Computed values

silicon dangling bond with two Si neighbors and one O neighbor, near the interface between Si(001) and Al₂O₃, 0.6 Å into the Si from interface 1, the upper (001) face of Si against Al2O3, total charge +1, reaction: Si-H → bare Si + H in a nearby bond; DFT-r2SCAN (remark: one path at one site in one model; the same calculation in HSE06 missed its lab check); E_TS (ref. neutral passivated site + h⁺ at the Si VBM) 2.33 eV; product-state energy relative to the isolated neutral passivated site and a hole at the top of the Si valence band 1.60 eV